First-principles data

According to r2SCAN meta-GGA, β-NiAl (+2% uniaxial strain along [111], other dimensions held) has a density of states within about 0.2 eV of the Fermi level of 0.398 states/eV per atom and a mean Fermi velocity of 7.430 10⁵ m/s.
According to DFT-LDA, TiTaSiGe in Pmmm, no. 47 (+2% uniaxial strain along [100]) has a density of states within about 0.2 eV of the Fermi level of 0.496 states/eV per atom.
According to r2SCAN meta-GGA, L21 Ni2MnSn has a density of states within about 0.2 eV of the Fermi level of 0.530 states/eV per atom, a mean Fermi velocity of 5.582 10⁵ m/s, a spin polarisation near the Fermi level of -24.57 % and a largest spin moment on one atom of 3.805 μB.
According to vdW-DF-cx, TiCoCuAl in P4mm, no. 99 (+0.8% biaxial strain in the (001) plane) has a density of states within about 0.2 eV of the Fermi level of 0.706 states/eV per atom and a mean Fermi velocity of 3.030 10⁵ m/s.